compound  space group  method  result
RbHgBrF2  #11  r2SCAN+rVV10  average volume per atom 24.1 A^3/atom
KTlH2Cl4  #97  HSE06  computed min. direct gap 5.11 eV; computed band-gap energy (incl. SOC) 4.47 eV; computed lowest direct energy gap with spin–orbit effects 4.58 eV